Calculated properties

With B2GP-PLYP-D3(BJ)//ωB97X-D3(BJ), we obtain for the gas-phase ion-pair formation e⁻ + GaCl2(NEt2) → GaCl(NEt2)⁺ + Cl⁻ + e⁻ (remark: not checked against measurements) a thermochemical reaction threshold ΔE(0 K) of 7.51 eV.
With r²SCAN+rVV10//rev-vdW-DF2, we obtain for loss of one H atom from adsorbed CH$_{3}$NCH$_{2}$ to the surface, forming CH$_{3}$NCH* and H*, on Al-terminated Al$_{3}$Ta(110) (remark: the same calculation in rev-vdW-DF2 missed its lab check) an E$_{TS}$ − E$_{IS}$, with the adsorbed reactant as initial state of 1.10 eV and a transition-state energy relative to the gas-phase reactant of -0.55 eV.